Formula, Symmetry, Theory, Calculated G₀W₀ quasiparticle gap (excitonic effects neglected) [eV]
rutile SnO2, -, "G0W0 from r2SCAN, before the exciton", 3.31
pyrochlore La2Hf2O7, Fd-3m, "G0W0 from r2SCAN, before the exciton", 6.47